Computed values

[PBEsol] FeSi-type RuGe, ε_[110] = -1%, uniaxial: volume = 14 A^3/atom